Simulation summary

## bare diamond(001)-2×1, neutral Si atom on C's site, 1.01 nm² surface cell
rev-vdW-DF2//r2SCAN+rVV10 results
remark: r2SCAN+rVV10 missed its lab check; includes a rearrangement of the surface; its electronic state is in doubt
segregation energy from the ninth atomic layer to the top atomic layer (negative if favourable): -3.45 eV
segregation energy from the ninth atomic layer to the third atomic layer (under a dimer row) (negative if favourable): -1.28 eV